| Crystal | Symmetry | Case | Functional | Remark | Calculated band gap [eV] | experimental value |
|---|---|---|---|---|---|---|
| Ag2CdSnTe4 | I4/mmm, No. 139 | no spin | r2SCAN+rVV10 | - | 0.00 | - |
| Li3LuNd2S4Se2 | P-3m1, No. 164 | start: r²SCAN | GW (G₀W₀@r2SCAN) | 4f levels left out | 2.96 | - |
| Hg3Rb2Te4 | Ibam, No. 72 | - | HSE06 | - | 1.94 | - |
| antimony sulfide | I-43d, No. 220 | - | HSE06 | - | 2.65 | Sb2S3 (Pnma): band gap 1.78 eV (direct) |
| lithium titanium silicate | C2/c, No. 15 | - | HSE06 | - | 4.57 | - |
| Cl6Cs2CuIn | Cmcm, No. 63 | - | HSE06 | - | 0.52 | - |
| AsBrCdHg | P2/m, No. 10 | - | HSE06 | - | 1.68 | - |
| NTaTe | Pmmn, No. 59 | - | r2SCAN+rVV10 | - | 0.00 | - |
| Be3Cl2O8S2 | C2221, No. 20 | - | HSE06 | - | 7.82 | - |
| europium thiosilicate | P21/m, No. 11 | - | PBE | - | 0.00 | - |
| Cs3Ag3Sb2 | R-3m | start: HSE06 | GW (G₀W₀@HSE06) | - | 2.19 | - |
| Ca2HfZrO6 | P21/c | - | HSE06 | - | 5.78 | - |